Calculated properties

AlPdFeHf in I-4m2, No. 119, neutral palladium on the hafnium site, 32-atom supercell by PBEsol+DMFT -> largest local d moment surviving at long times in the paramagnet 1.256 μB, max. d-shell μ_inst 2.014 μB
Sc4C3 in I-43d, No. 220, arsenic substituting for carbon, 1-in-12 replacement by GGA-PBEsol (remark: doubtful) -> M_tot per cell 0.240 μB, largest atomic spin magnetic moment 0.019 μB
RhIr2(100) slab in I4/mmm, No. 139, 6.7 Å thick film by DFT-LDA -> electronic DOS in a window of about ±0.2 eV centered on the Fermi energy 1.530 states/eV per atom
In5Hf2(100) slab in P4/mbm, No. 127, 5.1 Å thick film by HSE06 hybrid DFT -> workfunction 4.2 eV
ScIn2AlN4 in Amm2, Hf substituting for Sc, 1 in 4 by vdW-DF3-opt1 (remark: doubtful: it includes the strain energy of another functional's geometry) -> substitutional energy 0.4 eV
PuBr3-type NdBr3 by r2SCAN+D3(BJ) -> largest atomic spin magnetic moment 3.032 μB
In5N2As3 in Cm, Si substituting for N, 1 in 6 by HSE06 hybrid DFT -> electronic DOS in a window of about ±0.4 eV centered on the Fermi energy 0.165 states/eV per atom
GaBa4Ge7 in P-6m2, No. 187 by r2SCAN meta-GGA -> average volume per atom 28 Å³/atom
AuMoV2(110) slab in P4/mmm, No. 123, 11.0 Å thick film by r2SCAN+D3(BJ)+SOC -> workfunction 4.7 eV
La3NOS2(110) slab in C2/m, No. 12, 7.8 Å thick film by r2SCAN meta-GGA -> VBM depth below vacuum 3.9 eV
ZnTi8(001) slab in I4/mmm, No. 139, 3.9 Å thick film by BEEF-vdW -> workfunction 3.8 eV
TcRb2Br2I4(001) slab in C2/m, No. 12, 6.3 Å thick film by r2SCAN meta-GGA -> electronic DOS in a window of about ±0.2 eV centered on the Fermi energy 1.501 states/eV per atom
In3GaAl4P8 in P3m1, neutral P vacancy (site 3 of 8), 48-atom cell by r2SCAN meta-GGA -> largest atomic spin magnetic moment 0.090 μB
YFeAl4 in Pmma by PET-OMat-S (machine-learned potential) -> incompressibility 93 GPa
orthorhombic KCNS(010) slab, 13.1 Å thick film by r2SCAN meta-GGA -> nearest-neighbor distance averaged over all atoms 1.714 angstrom, film thickness t from the outermost nuclear positions 12.11 angstrom, min. internuclear distance 1.180 angstrom
TaRu, (010) film, about 10 Å thick, with Co for the outermost Ru by r2SCAN meta-GGA -> magnetization M 0.4 μB per atom
Ir2Rb3CsCl2Br10 in Pmm2, No. 25 by PET-OMat-S (machine-learned potential) -> average volume per atom 34 Å³/atom
SnPt8 in I4/mmm, No. 139 by r2SCAN-L (remark: doubtful: it includes the strain energy of another functional's geometry) -> heat of formation -0.1 eV per atom
La2ZnO2 in I4/mmm, neutral La interstitial, 25-atom cell, from the pure elements by GGA-PBEsol -> E_form 2.4 eV
Cu2NiCo(11-20) slab in R-3m, No. 166, 6.2 Å thick film by HSE06 hybrid DFT (remark: doubtful: the cells may be in different spin or electronic states, so their differences needn't come from the stated change) -> electronic DOS in a window of about ±0.2 eV centered on the Fermi energy 0.217 states/eV per atom, spin polarisation in the vicinity of the Fermi level 4.23 %, largest atomic spin magnetic moment 2.090 μB
GaRhZr4 in I422, No. 97 by GGA-PBEsol -> electronic DOS in a window of about ±0.2 eV centered on the Fermi energy 0.876 states/eV per atom, Hill shear modulus 36.99 GPa, modulus of elasticity (Hill average) 101.4 GPa, C11 190.6 GPa, C12 109.2 GPa, C13 97.87 GPa
Mo4VTa5(110) slab in P4/mmm, No. 123, 4.5 Å thick film by r2SCAN meta-GGA -> workfunction 4.5 eV
LaYPd6 in P4/mmm, neutral Y vacancy, 32-atom cell, from the pure elements by r2SCAN meta-GGA (remark: doubtful) -> E_form 5.5 eV
NiCa2 in P-1, No. 2 by GGA-PBEsol -> calculated electronic band gap 0.0 eV